Calculated properties

4H-SiC (P6$_{3}$mc), chlorine-for-carbon substitution neighboring a vanadium-for-silicon substitution, 4H polytype, charge +2, spin 1, on the quasi-cubic site of C and the quasi-cubic site of Si, about C3v symmetry, nucleus: V with 4 C at 1.98 to 2.41 Å and 1 Cl at 2.35 Å, part of the defect and with the most spin / DD-PBE0 on HSE06 geometries (remark: transition-metal guests' couplings missed their lab check; the orbital term is left out, and may be large) / isotropic ⁵¹V hyperfine coupling a: -97.9 MHz / axial ⁵¹V hyperfine coupling b (A∥ = a + 2b): 39.0 MHz
rutile GeO$_{2}$ (P4$_{2}$/mnm), vanadium-for-germanium substitution, charge -1, spin 1, about D2h symmetry, nucleus: V with 6 O at 1.97 Å, part of the defect and with the most spin / r2SCAN on HSE06 geometries (remark: transition-metal guests' couplings missed their lab check; the orbital term is left out, and may be large) / isotropic ⁵¹V hyperfine coupling a: -95.8 MHz / axial ⁵¹V hyperfine coupling b (A∥ = a + 2b): 32.9 MHz
Si$_{2}$N$_{2}$O (Cmc2$_{1}$), vanadium-for-silicon substitution, charge -2, spin 3/2, about C1 symmetry, nucleus: V with 1 O at 1.92 Å and 3 N at 2.04 to 2.05 Å, part of the defect and with the most spin / HSE06 (remark: transition-metal guests' couplings missed their lab check; the orbital term is left out, and may be large) / isotropic ⁵¹V hyperfine coupling a: -96.0 MHz / axial ⁵¹V hyperfine coupling b (A∥ = a + 2b): 9.18 MHz